First-principles data

compound & symmetry & theory & absorption of a small sphere in water (400 to 700 nm) [μm²/μm³] & absorption of a small sphere in water (700 to 1350 nm) [μm²/μm³] \\
\hline
Y4As3Se & I4/mmm, no. 139 & r²SCAN & 9.7 & 13 \\
Pt2SbS4 & I41/a & r²SCAN & 5.9 & 3.4 \\
BaEu2PtO5 & P-4b2, no. 117 & r²SCAN & 2.7 & 5.4 \\
Pd4In3Al & R3 & r²SCAN & 18 & 5.4 \\
Ti2MoCo & Fm-3m, no. 225 & r²SCAN & 8.4 & 3.9 \\
La2Pd4AgZn3 & P-4m2 & r²SCAN & 23 & 4.9 \\
CaAuGe & Pnma, no. 62 & r²SCAN & 13 & 6.3 \\
Ca2PdAlO6 & P2_1/c, no. 14 & r²SCAN & 6.7 & 4.0 \\
Mg2Ag7Al2 & Imm2 & r²SCAN & 13 & 3.8 \\
Ba2Pd6InGe & C2/m, no. 12 & r²SCAN & 18 & 6.9 \\
Sr2Ca3Ga5Si5 & P-6m2 & r²SCAN & 13 & 9.6 \\
La3PdIn11 & P4/mmm & r²SCAN & 17 & 3.6 \\
La2Rh4PtAs3 & P-4m2, no. 115 & r²SCAN & 16 & 5.6 \\
BaSrPtGa & R3m & r²SCAN+rVV10 & 41 & 9.3 \\
FeCo2SnN & P4/mmm, no. 123 & r²SCAN & 11 & 3.9 \\
Hf4SnC2P & P-6m2, no. 187 & r²SCAN & 16 & 4.0 \\
Ba2PtAu2 & C2/m, no. 12 & r²SCAN & 17 & 7.8 \\
Sc5IrAg4 & P4/mmm, no. 123 & r²SCAN & 26 & 9.7 \\
NdZnSn & P63/mmc & r²SCAN & 13 & 3.2 \\
SrAuAl6 & P4/mmm, no. 123 & r²SCAN & 9.8 & 5.4 \\
PdAgZn4 & F-43m, no. 216 & r²SCAN & 16 & 5.8 \\
Ta6Mo2Os & C2/m, no. 12 & r²SCAN & 9.6 & 4.5 \\
NbNi2Ir & Pmmn, no. 59 & r²SCAN & 7.9 & 2.8 \\
alpha-elemental gallium & - & r²SCAN & 5.7 & 2.3 \\
CaRh4As2 & P4_2/mnm, no. 136 & r²SCAN & 17 & 4.0 \\
ZrNiAl2 & Cmcm & r²SCAN & 15 & 4.3 \\
ScMgCuGa & F-43m, no. 216 & r²SCAN & 16 & 6.2 \\
Hf4Rh7Sn6 & Im-3m, no. 229 & r²SCAN & 12 & 2.9 \\
LaMg2GeSi & I4mm, no. 107 & r²SCAN & 15 & 5.5 \\
Ca5ZnIn4 & P4/mmm & r²SCAN & 25 & 6.3 \\
YScRu4 & F-43m, no. 216 & r²SCAN & 8.7 & 2.3 \\
Y6GaS4 & Cmcm, no. 63 & r²SCAN & 33 & 7.9 \\